Calculated properties

At the HSE06-D3(BJ)//r2SCAN+rVV10 level, the reaction NH3(g) + CH3* → NH2* + CH4(g) (exchange with a surface group; the molecule's H atom bonds to the surface group's C atom, and the rest of the molecule stays on the surface) at a surface Sc atom next to Ga on otherwise H-covered GaN(0001) (H on three top atoms in four, a neighbouring Ga bears H, 1.05 nm² cell) (remark: not checked against measurements) shows an adsorption energy before reaction (negative if bound) of -2.03 eV, a reaction energy (from the separated reactants to the separated products) of -2.17 eV, a reaction energy (from the separated reactants to the adsorbed products, before desorption) of -2.51 eV and a desorption energy of the gaseous product of 0.34 eV. According to scalar-relativistic PBE0, a free pair of neutral sodium and ruthenium atoms (lowest state found, E(AB) − E(A) − E(B)) (remark: not checked against measurements) has an interaction energy (0.5 Å apart) of 954.2 eV, an interaction energy (0.6 Å apart) of 525.3 eV, an interaction energy (0.7 Å apart) of 311.6 eV, an interaction energy (0.8 Å apart) of 195.4 eV, an interaction energy (0.9 Å apart) of 126.6 eV and an interaction energy (1 Å apart) of 82.38 eV. At the BEEF-vdW on rescaled rev-vdW-DF2 geometries level, a subsurface F interstitial in RhAl(110) (Al/Rh termination) (areal fluorine concentration 1.3 nm⁻², lowest-energy configuration with the atom 2.15–4.3 Å below the surface) (remark: the same calculation in rev-vdW-DF2 missed its lab check on pure metals) shows an absorption energy (F taken from gaseous HF minus ½ H2, negative if exothermic) of 3.60 eV. At the RPBE at r2SCAN's lattice level, O(i)–B(C) in 4H-SiC (polytype 4H, total charge Q = -1, local symmetry Cs) shows a bond length O-B (at the defect) of 1.438 Å. According to HSE06, O vacancy with added Cl near the amorphous SiO2/amorphous InGaZnO4 interface (in the amorphous InGaZnO4, 6.4 Å away from interface 1) (remark: one site in one model) has a net spin moment (charge state +1) of 0.00 μB, a length of the Cl atom's shortest bond, to Ga (charge state +1) of 2.351 Å and an intrinsic atomic orbital (IAO) charge of the Cl atom (charge state +1) of -0.21 e. At the LDA level, polar orthorhombic (Pca21) ZrO2 with Ge on 6.25% of the cation sites (stress-free, one quasi-random Zr30Ge2O64 cell) (remark: not checked against measurements) shows a Hill bulk modulus of 211 GPa and a Hill shear modulus of 98 GPa. According to r2SCAN+rVV10//rev-vdW-DF2, the MoSi2(112) surface reaction CO2* → CO* + O* (tetragonal structure, Si-terminated slab, 7.3 at./nm² of preadsorbed O) (cell cross-section 1.24 nm^2) (remark: the same calculation in rev-vdW-DF2 missed its lab check on clean surfaces' barriers; the layer has a lower arrangement that the search missed; the surface itself rearranges; counts from the reactant's rearranged layer; the top may be too high, as its layer is in a higher form than the reactant's; may include a further rebuilding of the surface; any barrier to entering the layer is left out; only an estimate, as no saddle converged) has an energy of the transition state relative to the gas-phase reactant of -0.92 eV. According to r2SCAN+rVV10, octafluorocyclobutane adsorbed on AlN(0001), with NH2 on three in four of the top Al atoms and NH3 on the rest (molecularly adsorbed at 1.00 per nm²) (remark: the slab has an unscreened polarization field) has a deformation energy of the surface of 0.01 eV, a deformation energy of the adsorbate of 0.01 eV, an interaction energy of the deformed adsorbate and surface of -0.42 eV and a nonlocal dispersion term of the adsorption energy of -0.27 eV. According to rev-vdW-DF2//r2SCAN+rVV10, a full inhibitor layer of pyridine (bound by pyridine + H* → C5H6N*) on amorphous TiO2 surface with an OH density of 4.1 nm⁻² (surface cell area 1.46 nm², 1.4 molecules nm⁻²) (remark: r2SCAN+rVV10 missed its lab check on layers' densities and losses; one more molecule would fit; one patch of a glass that a learned potential made) has a mean reaction energy per molecule of -1.18 eV and a reaction energy of putting back the most weakly held molecule of -0.97 eV. At the r2SCAN+rVV10 level, the etch step HCl(g) → Cl (on 1 Ga) + H (on 1 As) (HCl splitting its H-Cl bond, starting over Ga and As) on uncovered GaAs (110) crystal face (supercell cross-section 1.35 nm²) shows a Cl-H distance at the transition state (a bond that the reaction breaks) of 1.65 Å and a lower bound on the transition state's imaginary frequency of 746 cm-1. According to HSE06, O vacancy in low-density a-InGaZnO4 (density 5.53 g/cm³) (Δμ = 0 relative to ½O2, EF = CBM, sample 8 with 168 atoms) (remark: a learned potential made the glass; not checked against measurements) has a lowest formation energy plus long-range migration barrier (charge +2) of 4.08 eV. At the RPBE//rev-vdW-DF2 level, IrCp(CO)2 adsorbed on Ir(111) (remark: the same calculation in rev-vdW-DF2 missed its lab check) shows an adsorption energy (negative if bound) of -1.36 eV and a formation energy (against Ir(s), CH4(g), H2O(g) and H2(g)) of 9.33 eV.